Calculated properties

* YPdGe (Imm2, orthorhombic): r2SCAN meta-GGA calculated Eg 0.0 eV
* WO₃ (tungsten trioxide) (P6₃/m, hexagonal): r2SCAN meta-GGA (remark: without LO-TO splitting) highest Γ-point phonon frequency 1052 cm-1
* Bi2PtTeSe4 (P3m1), temperature: 300: r²SCAN+D4 maximum over directions of the lattice thermal conductivity (LTC) at 300 K using r²SCAN with a dispersion correction 6.6 W m⁻¹ K⁻¹, smallest eigenvalue of the κL tensor at 300 K (r2SCAN-BTE) 0.44 W m⁻¹ K⁻¹, r2SCAN-BTE orientationally averaged lattice thermal conductivity at 300 K in the isotopically pure limit 4.65 W m⁻¹ K⁻¹, mean fractional phonon linewidth at T = 300 K from r²SCAN Boltzmann transport calculations 2.1 %, mean free path above which phonons carry half of the heat at 300 K (Boltzmann transport, r²SCAN) 40.2 nm
* Lu₂Ni₂Zn₁₅ (R-3m, rhombohedral): r2SCAN meta-GGA density ρ 8.60 g/cm^3, E_hull (compound itself excluded from the hull) 38 meV/atom, E_coh 2.34 eV atom⁻¹, N(EF) 0.42 per eV per atom